- Co3Ca5Si4O16 [P-1]: r²SCAN+U bulk modulus B 112 GPa
- Al8Pd2La [C2/m]: r2SCAN zz component of the La electric-field-gradient tensor in its principal axis system 4.02 ×10²¹ V/m², EFG asymmetry (La) 0.09, unsigned quadrupole coupling constant (QCC) of La 20.0 MHz, highest NQR transition frequency for La 4.29 MHz, zz component of the Pd electric-field-gradient tensor in its principal axis system -1.38 ×10²¹ V/m², EFG asymmetry (Pd) 0.98
- ZrYAs2 [P4/mmm]: r2SCAN mean net atomic charge of Y from Bader analysis 1.75 e, mean net atomic charge of Zr from Bader analysis 1.73 e, mean net atomic charge of As from Bader analysis -1.74 e
- GaNi4Ti3 [P4/mmm]: r2SCAN occupation n_3d per Ti atom 2.9, occupied Ti 3d band center relative to the Fermi level -2.50 eV, occupation n_3d per Ni atom 8.8, occupied Ni 3d band center relative to the Fermi level -2.49 eV, occupation n_4s per Ga atom 1.3, occupied Ga 4s band center relative to the Fermi level -7.59 eV
- CsLiP2O6 [Fdd2]: r2SCAN electron m* (∥ c) 0.51 m0, effective mass of electrons along the crystallographic a axis 0.52 m0, electron effective mass along b 0.52 m0
- Fe4Ni [Fmmm]: r2SCAN L* 79, colour parameter a* 0.00, b* coordinate in CIELAB colour space 2, C* (CIELAB color) 2
- AuZr2O2 [I4/mmm]: r2SCAN mean Au Bader volume 27.2 Å³, mean Zr Bader volume 12.8 Å³, mean O Bader volume 10.9 Å³
- Pd9ZrCa2 [P4/mmm]: r2SCAN volume 16.7 Å³ per atom
- ZnOsTh2 [P2_1/m]: r2SCAN volume 24.4 Å³ per atom
- Pt2La2Si [Immm]: r2SCAN mean net atomic charge of La from Bader analysis 1.47 e, mean net atomic charge of Pt from Bader analysis -1.29 e, mean net atomic charge of Si from Bader analysis -0.35 e
- C6H8O4 [P-1]: r²SCAN+rVV10 shifted to the HSE06 gap refractive index for 589 nm light polarised at an angle of 37° to the a-axis 1.47, refractive index n for 589 nm light polarised at 25° to the c axis 1.68, 589 nm refractive index along an indicatrix axis inclined at 34° to b 1.85
- RbHgBrCl2 [Cmcm]: r²SCAN+rVV10 splitting of the top two valence bands 0.00 eV
- In2O2F6 [Fmmm]: r²SCAN+rVV10 zz component of the In electric-field-gradient tensor in its principal axis system -7.38 ×10²¹ V/m², EFG asymmetry (In) 0.82, unsigned quadrupole coupling constant (QCC) of In 138 MHz, highest NQR transition frequency for In 21.6 MHz, zz component of the O electric-field-gradient tensor in its principal axis system 14.5 ×10²¹ V/m², EFG asymmetry (O) 0.03
- PtNi4Ti [P6/mmm]: r2SCAN theoretical band-gap energy 0.00 eV
- Co2CrTi3 [Cmmm]: r2SCAN plasma frequency ω_p 4.21 eV, square root of the mean-square Fermi velocity 3.47 ×10⁵ m/s, bulk resistivity × electron mean free path 10.4 ×10⁻¹⁶ Ω m², ħω_p,min 3.85 eV, maximum Drude plasma frequency 4.40 eV, figure of merit ρλ along the optimal transport axis 9.48 ×10⁻¹⁶ Ω m²
- HfPdF6 [R-3]: r2SCAN Hf–F nearest-neighbor distance 2.00 Å, Pd–F nearest-neighbor distance 2.17 Å
- Sn2La8Si [C2/m]: r2SCAN N(E_F) 1.03 per eV per atom
- K5Te3 [I4/m]: HSE06 theoretical band-gap energy 0.89 eV
- ScNiLa2S5 [Cmc2_1]: r2SCAN mean net atomic charge of La from Bader analysis 1.90 e, mean net atomic charge of Ni from Bader analysis 0.46 e, mean net atomic charge of Sc from Bader analysis 1.82 e, mean net atomic charge of S from Bader analysis -1.22 e
- ScAg2O4 [C2/c]: HSE06 largest absolute integrated magnetization in any Ag atomic sphere 0.44 Bohr magnetons, largest absolute integrated magnetization in any O atomic sphere 0.15 Bohr magnetons
- AlPt2Pd3 [Cmmm]: r2SCAN optical absorption per unit volume of a small spherical particle in water between 400 and 700 nm 16 μm²/μm³, optical absorption per unit volume of a small spherical particle in water between 700 and 1350 nm 3.3 μm²/μm³
- PtNiY2 [Amm2]: r2SCAN (remark: metallic, and in good metals electrons carry most of the heat) B/G 3.66, longitudinal wave velocity 3.92 km s⁻¹, transverse sound velocity 1.75 km s⁻¹, mean sound velocity v_m 1.98 km s⁻¹, characteristic Debye temperature Θ 213 K, lower limit of lattice thermal conductivity 0.54 W/(m K)
- Re2Te3Se [P-1]: r²SCAN+rVV10 energy above the convex hull 37 meV atom⁻¹, cohesive energy 4.58 eV/atom, theoretical density 9.33 g/cm³, heat of formation with spin-orbit effects included -0.174 eV/atom
- disodium telluride (Na2Te) [Fm-3m]: r²SCAN+rVV10 elastic stiffness C11 36.5 GPa, elastic stiffness C12 14.1 GPa, elastic stiffness C44 13.3 GPa